Calculated properties

compound	symmetry	system	method	result
Cd2 Ge1 N4 Si1	I-4	3 + 3 superlattice	LDA	m_e* 0.23 m₀
Ac2 Cl1 F1 H2 I2	R3m	1 + 1 superlattice	LMBJ	calculated band gap 3.56 eV
Al2 Br2 S1 Se1	Pm	-	r²SCAN+D3(BJ)	50th-percentile optical transition energy 7.719 eV
Cl4 Li1 Tl1	C2/m	-	HSEsol	calculated band gap 3.00 eV
As2 Cu1 Zr2	P63/mmc	-	HSE06	volume 17.8 Å3/atom
Au2 Ni1 Zn1	P4/mmm	-	LDA	electronic DOS in a window of about ±0.4 eV centered on the Fermi energy 0.407 states/eV per atom
Sc4InGaS2	P-6m2	1 + 1 superlattice	PBEsol	volume 19.5 Å3/atom
Sb1 Te1 U1	P4/nmm	-	PBEsol	heat of formation -0.46 eV/atom